Simulation summary

compound & case & method & remark & lowest-energy removal cost among the sites examined, any ligands taken off the surface [eV] \\
\hline
Si(111), with one Cl on each top Si atom, after adsorbing 10.4 Cl per nm² & removal of one surface atom as SiCl2(g), 1.15 nm² cell & RPBE//r2SCAN+rVV10 & not checked against measurements; a rebuilt layer, which a real surface needn't reach; an upper bound & 2.15 \\
clean (10-10) surface of GaN following HF adsorption to a coverage of 4.1 molecules/nm² & removal of one surface atom as NH3(g), 0.99 nm² supercell & r2SCAN+rVV10 & not checked against measurements; an upper bound & 6.43 \\
restructured clean m-HfO₂(001) after adsorption of 11.4 HF molecules per nm² & removal of one surface atom as H2O(g), 1.05 nm² supercell & r2SCAN+rVV10 & not checked against measurements; a rebuilt layer, which a real surface needn't reach; an upper bound & 1.02 \\
hydroxylated wurtzite ZnO(0001) with 5.6 bridging OH per nm², after adsorbing 5.5 HF per nm² & removal of one surface atom as H2O(g), 1.08 nm² supercell & rev-vdW-DF2//r2SCAN+rVV10 & not checked against measurements; a rebuilt layer, which a real surface needn't reach; an upper bound; the polar slab has an unscreened field & 1.34 \\
rutile SnO₂(110) fluorinated to 4.7 terminal and 4.7 bridging F/nm² and then modified by replacing 2.3 O/nm² at 2 F per O removed & removal of one surface atom as SnF4(g), 1.29 nm² supercell & RPBE//r2SCAN+rVV10 & not checked against measurements; a rebuilt layer, which a real surface needn't reach; an upper bound; sensitive to the slab's thickness & 0.84 \\
F adsorbed on clean Mo(110), coverage 14.3 nm⁻² & removal of one surface atom as Mo(g), 0.84 nm² supercell & r2SCAN+rVV10 & not checked against measurements; an upper bound & 6.65 \\
clean (110) surface of GaAs following HF adsorption to a coverage of 6.7 molecules/nm² & removal of one surface atom as GaF3(g), 1.35 nm² supercell & HSE06//r2SCAN+rVV10 & not checked against measurements; an upper bound & 2.45 \\
initially bare Si0.5Ge0.5(100), with buckled dimers (p(2×2)), after adsorbing 13.1 Br per nm² & removal of one surface atom as SiBr4(g), 1.23 nm² cell & r2SCAN+rVV10 & not checked against measurements; a rebuilt layer, which a real surface needn't reach; an upper bound; one random arrangement of the alloy & 0.95 \\